- In3Ga3S2Te4 (Cm), Se substituting for S (site 1 of 2), 1 in 6: r2SCAN+D3(BJ) lattice parameter a 18.83 Å, lattice constant b 4.019 Å, lattice constant c 10.36 Å, mean distance between the dopant and its 3 nearest neighbours 2.584 Å, per-atom volume change ΔV/V0 0.655 %
- La₂CoCuC (P4/mmm), platinum dopant on a copper site (PtCu), 1 in 6: MS0 (remark: doubtful: it includes the strain energy of another functional's geometry) ΔE_sub -1.69 eV
- Y₈IrZn₂ (C2/m): PET-MAD-S 1.6 (machine-learned potential) heat of formation -0.34 eV atom⁻¹
- Sc₂SnN(112̄0) (R3̄m), 8.2 Å film: PBEsol E_surf 1.61 J/m2
- CuAuO₂(101̄0) (P6₃/mmc), 10.3 Å film: HSE06 (remark: doubtful: it includes the strain energy of another functional's geometry) E_surf 0.47 J/m2
- Sc₄GaAl₃N₈ (Cm), magnesium dopant on a scandium site (MgSc) (site 4 of 4), 1 in 8: r2SCAN lattice parameter a 11.28 Å, lattice constant b 3.349 Å, lattice constant c 11.33 Å, mean distance between the dopant and its 4 nearest neighbours 2.078 Å, per-atom volume change ΔV/V0 -1.007 %
- CoNiSi₄ (Pmmn): PBEsol heat of formation -0.56 eV atom⁻¹
- Ga₂TeS, tin dopant on a gallium site (SnGa) (next to 1 Ga and 3 Te) in a sheet, 1 in 18: HSEsol (remark: doubtful) net μ_spin per cell 1 μB
- WSnS₄ (Pmmn): r2SCAN+rVV10 cell volume per atom 21.0 Å³ per atom
- Mo₂Zn, (101̄0) surface slab, about 12 Å thick ({211} on the underlying cubic axes): MGGAC near-Fermi-level density of states (DOS, window half-width ≈ 0.2 eV) 0.709 states/eV per atom
- CdSnAsSb (R3m), (11-20) surface, 8.9 Å film: MS-PBEl ionization potential 4.71 eV
- Au₃Ag₂In (P2/m): optB88-vdW (remark: doubtful: it includes the strain energy of another functional's geometry) heat of formation -0.07 eV atom⁻¹
- CuAg3TiTe4 (I222): HSE06 onset energy of strong light absorption (abs. coeff. 10/μm) 2.189 eV, power reflection coefficient at 589 nm 33.78 %, refractive index at a wavelength of 589 nm 3.748, k at 589 nm 0.307, refractive index at a wavelength of 193 nm 2.165, k at 193 nm 1.681
- Hf₂FeIr (Fm3̄m), zirconium dopant on a hafnium site (ZrHf), 1 in 16: PBEsol ΔE_sub 0.23 eV
- Zn5Hg3Se4Te4 (Cm): r2SCAN average distance from Zn to its 4 nearest neighbors 2.569 Å, average distance from Hg to its 4 nearest neighbors 2.753 Å
- Y₂PdGe(010) (Amm2), 3.9 Å film: HSE12 calculated smallest direct gap 0.599 eV